| Compound | Space group | Case | Method | Surface energy [J/m²] |
|---|---|---|---|---|
| Ga2Pt4Ca3 | C2/m, #12 | (010) surface, 8.5 Å film | PBEsol | 1.20 |
| LaYPd2In4 | Amm2 | (010) surface, 6.8 Å film | r2SCAN | 1.13 |